{"compound": "ScHfRu2", "space_group": "Fm-3m, cubic", "method": "r²SCAN", "mean atomic volume [Å3/atom]": 16.5}
{"compound": "La2ZnNiO6", "space_group": "P2_1/c, monoclinic", "system": "spin-restricted", "method": "r²SCAN+U", "mean atomic volume [Å3/atom]": 11.5}
{"compound": "TaOs2", "space_group": "I4_1/amd, tetragonal", "method": "r²SCAN", "mean atomic volume [Å3/atom]": 15.3}
{"compound": "Ag2GaBS4", "space_group": "I-4, tetragonal", "method": "r²SCAN0", "mean atomic volume [Å3/atom]": 18.7}